Computed values

* NaScMgB3 (P-3m1, No. 164): r2SCAN+rVV10 calculated band gap 0.00 eV
* Na2LiAlH6 (P21/c, No. 14): DFT-HSE06 calculated band gap 4.00 eV